Computed values

r²SCAN run on AuGe13Si17P (No. 6) finished: elastic modulus c44 = 36.8 GPa, elastic modulus c55 = 70.6 GPa, elastic modulus c66 = 67.4 GPa, elastic modulus c15 = -2.9 GPa, elastic modulus c25 = -0.1 GPa, elastic modulus c35 = -3.3 GPa
r²SCAN run on RbMnTiS3 (No. 2) finished: electron mass parallel to the a-axis = 0.48 m0, electron effective mass perpendicular to the ab plane = 14 m0
r²SCAN+rVV10 run on SrAu2Sb2 (No. 129) finished: Fermi-level DOS projected onto Sr 4d orbitals (per eV per Sr atom) = 0.20, Fermi-level DOS projected onto Au 5d orbitals (per eV per Au atom) = 0.12, Fermi-level DOS projected onto Sb 5s orbitals (per eV per Sb atom) = 0.036, Fermi-level DOS projected onto Sb 5p orbitals (per eV per Sb atom) = 0.47
r²SCAN run on Rb5Tl3O (No. 63) finished: electron DOS effective mass = 0.80 m0, N_C (300 K) = 1.8e+19 per cm³, energy separation to the next conduction band = 0.30 eV, effective hole mass = 0.86 m0, hole density-of-states effective mass = 2.4 m0, VB effective density of states at room temperature = 9e+19 per cm³
r²SCAN+U+rVV10 run on alpha-MoCl3 (C2/m) finished: E_above_hull = 0.0 meV/atom, ρ = 3.45 g/cm^3 [experimental value: density = 3.74 g/cm³ (α)]
r²SCAN run on Ta2Nb2Pd (I4/mmm) finished: density of states at the Fermi level with spin-orbit coupling = 0.77 per eV per atom
r²SCAN run on PrNiIn (P-62m) finished: density of states at the Fermi energy = 0.96 per eV per atom
r²SCAN+U run on MgMn2(PO4)2F2 (No. 1) finished: magnetic Curie temperature = 15 K, mean-field ordering temperature = 35 K, Weiss temperature θ_W = 35 K, spin wave (SW) bandwidth W_SW = 8.3 meV, spin-wave stiffness = 4.4 meV Å², exchange stiffness = 0.08 pJ/m